DFT results

At the TASK level, an O vacancy near the interface of orthorhombic Hf0.5Zr0.5O2(100) on amorphous SiO2 (2.1 Å into the amorphous SiO2 from interface 2, at a site bonded to 2 Si) (remark: one site in one model; not converged with the cell's size; the same calculation in HSE06 missed its lab check) shows a transition level above valence band of orthorhombic Hf0.5Zr0.5O2 (+2/0) of 0.92 eV.